{"formula": "tetragonal CaMnRuSi2", "sg": "I-4m2", "case": "(100) facet, 7.9 Å thin film", "xc": "BEEF-vdW", "mean density of states in a window of roughly ±0.2 eV centred on EF [states/eV per atom]": 0.622, "spin polarization near the Fermi level [%]": -32.65, "maximum atom-resolved spin moment [μ_B]": 3.352}
{"formula": "tetragonal Ba3Mg2", "sg": "P4/mmm", "case": "(101) facet, 12.6 Å thin film", "xc": "DFT-LDA", "mean density of states in a window of roughly ±0.2 eV centred on EF [states/eV per atom]": 0.960}
{"formula": "MgScGa", "sg": "P63/mmc", "xc": "DFT (PBEsol)", "mean density of states in a window of roughly ±0.2 eV centred on EF [states/eV per atom]": 0.244, "arithmetic mean of the Voigt and Reuss shear moduli [GPa]": 49.45, "Young's modulus (Voigt–Reuss–Hill average) [GPa]": 119.9, "elastic tensor component C11 [GPa]": 143.7, "elastic tensor component C12 [GPa]": 50.63, "elastic tensor component C13 [GPa]": 19.36}
{"formula": "cubic MgZrPd2", "sg": "Fm-3m", "case": "(110) facet, 6.9 Å thin film", "xc": "mBEEF", "remark": "doubtful", "mean density of states in a window of roughly ±0.2 eV centred on EF [states/eV per atom]": 0.721}
{"formula": "tetragonal Co6Pd", "sg": "I4/mmm", "case": "(100) facet, 5.1 Å thin film", "xc": "DFT (r2SCAN)", "remark": "doubtful: the cells may differ in a second way, such as a distortion that only some of them made, so their differences needn't come from the stated change", "mean density of states in a window of roughly ±0.2 eV centred on EF [states/eV per atom]": 0.825, "spin polarization near the Fermi level [%]": -62.36}
{"formula": "Co2Fe", "sg": "I4/mcm", "case": "(101) surface, 8.6 Å film", "xc": "TASK", "mean density of states in a window of roughly ±0.2 eV centred on EF [states/eV per atom]": 0.806, "spin polarization near the Fermi level [%]": -70.40, "maximum atom-resolved spin moment [μ_B]": 3.222}
{"formula": "trigonal Ni2ZnAl2", "sg": "P-3m1", "case": "(0001) facet, 9.7 Å thin film", "xc": "hybrid DFT (HSE06)", "mean density of states in a window of roughly ±0.2 eV centred on EF [states/eV per atom]": 0.368}
{"formula": "SrRuSb2", "sg": "P4/nmm", "case": "(100) surface, 8.7 Å film", "xc": "DFT (r2SCAN)", "mean density of states in a window of roughly ±0.2 eV centred on EF [states/eV per atom]": 0.861}